Calculated properties

At the ωB97X-D3(BJ) level, the reactant complex (RC) for the ligand-exchange reaction TiH3Br + BH3 → TiH4 + BH2Br in the gas phase (singlet) shows a B-Br bond distance (bond that forms during the reaction) of 3.96 Å and a Mayer bond order of the B–Br bond formed in the reaction of 0.00.
At the r²SCAN+rVV10 level, ZrCp(NMe2)3 adsorbed on bare bixbyite Y2O3(111) (coverage 0.52 per nm², intact) (remark: not checked against measurements) shows an E_ads (negative for stable adsorption) of -2.93 eV.
At the r²SCAN+rVV10 level, I adsorbed on clean Rh(111), coverage 1.3 nm⁻² (0.75 nm² cell) (remark: its electronic state is in doubt; r2SCAN+rVV10's magnetism here may be an artefact; this method missed its lab check on level shifts) shows an electron work function of 4.85 eV and a work-function difference, modified minus unmodified surface of -0.39 eV.
According to LAK on r²SCAN geometries, an O atom (bonded to 3 Ga; 3.71 Å from the defect) at interstitial H (charge -1; as H on metal; nearest metals In at 1.9 Å, In at 2.0 Å, Ga at 3.0 Å, Ga at 3.2 Å and In at 3.4 Å) in amorphous In-Ga-Zn-O (In:Ga:Zn = 2:3:1) (remark: such values missed their lab check; a learned potential made the glass; the structure isn't a minimum in HSE06; usually not the lowest form at this charge) has a ¹⁷O NMR quadrupolar coupling parameter C_Q of 5.88 MHz.